According to transition-state theory on optB88-vdW//r2SCAN+rVV10 (no better than guessing on published processes), the initial uptake of tricarbonyl(trimethylenemethane)ruthenium after the inhibitor CF3COOH (100 Pa; a layer with a one-molecule gap in each cell wherever it stays) on bare TiN(100) versus amorphous Si3N4 with 4.3 NH2 and 4.3 NH per nm² (precursor at 10 Pa) (remark: r2SCAN+rVV10 missed its lab check on sticking probabilities; first steps on ideal surfaces, not a film's selectivity; one patch of a glass that a learned potential made; the limits are for a further step that takes 1 s or no time; the slab has a lower form; this approach missed its lab check on selectivity; uptake on Si3N4 is rough; uptake on TiN(100) is rough) has a lower limit of log10(uptake rate on TiN(100) / uptake rate on Si₃N₄) at 150 °C of -13.3, a lower limit of log10(uptake rate on TiN(100) / uptake rate on Si₃N₄) at 250 °C of -13.3, a lower limit of log10(uptake rate on TiN(100) / uptake rate on Si₃N₄) at 350 °C of -13.3, a log10 of the TiN(100)/Si₃N₄ uptake rate ratio, upper limit, at 150 °C of 4.6, a log10 of the TiN(100)/Si₃N₄ uptake rate ratio, upper limit, at 250 °C of 3.5 and a log10 of the TiN(100)/Si₃N₄ uptake rate ratio, upper limit, at 350 °C of 2.6.